Calculated properties

1. T-CuO: r²SCAN+U+rVV10 D_calc 6.65 g cm⁻³; vs lab value: CuO (C2/c): density = 6.45 g/cm³ (298 K)
2. monoclinic GdVAs30Te16Se32 [Cm, monoclinic]: r²SCAN+rVV10 D_calc 5.61 g cm⁻³, decomposition energy ΔE_d (compound minus competing phases) 19 meV per atom, atomization energy per atom 3.01 eV/atom
3. CuGa3O5 [P-6m2]: r²SCAN+U+rVV10 D_calc 6.13 g cm⁻³, decomposition energy ΔE_d (compound minus competing phases) 66 meV per atom
4. tetragonal CsHf2Sb2O [P4/mmm, tetragonal]: r²SCAN D_calc 7.29 g cm⁻³, decomposition energy ΔE_d (compound minus competing phases) -5 meV per atom, atomization energy per atom 4.97 eV/atom, density of states at the Fermi level 0.41 per eV per atom
5. rhombohedral YInSe3 [R3m, rhombohedral]: vdW-DF3-opt2 D_calc 5.15 g cm⁻³, decomposition energy ΔE_d (compound minus competing phases) 31 meV per atom
6. rhombohedral ordered ZnTe0.5Se0.5 [R3m, rhombohedral]: r²SCAN+rVV10 D_calc 5.55 g cm⁻³, decomposition energy ΔE_d (compound minus competing phases) 31 meV per atom, atomization energy per atom 2.79 eV/atom
7. monoclinic CsBiMoO5 [P2/c, monoclinic]: r²SCAN D_calc 5.18 g cm⁻³, decomposition energy ΔE_d (compound minus competing phases) 60 meV per atom, atomization energy per atom 4.77 eV/atom
8. tetragonal LaNiGa [P4/nmm, tetragonal]: r²SCAN D_calc 6.95 g cm⁻³, decomposition energy ΔE_d (compound minus competing phases) 63 meV per atom, atomization energy per atom 4.35 eV/atom, density of states at the Fermi level 0.76 per eV per atom
9. CdGa2SiAs4 [I-42m]: r²SCAN D_calc 5.15 g cm⁻³, decomposition energy ΔE_d (compound minus competing phases) 11 meV per atom, atomization energy per atom 3.18 eV/atom
10. monoclinic NaCa12Sn4SbTe18 [Cm, monoclinic]: r²SCAN D_calc 4.81 g cm⁻³, decomposition energy ΔE_d (compound minus competing phases) 18 meV per atom, atomization energy per atom 3.68 eV/atom
11. rhombohedral NaBaZrSbO6 [R3, rhombohedral]: r²SCAN D_calc 5.78 g cm⁻³, decomposition energy ΔE_d (compound minus competing phases) 8 meV per atom, atomization energy per atom 5.52 eV/atom
12. tetragonal Ba6Bi3O2 [I4/mmm, tetragonal]: r²SCAN+rVV10 D_calc 6.16 g cm⁻³, decomposition energy ΔE_d (compound minus competing phases) 63 meV per atom, atomization energy per atom 4.18 eV/atom, density of states at the Fermi level 0.54 per eV per atom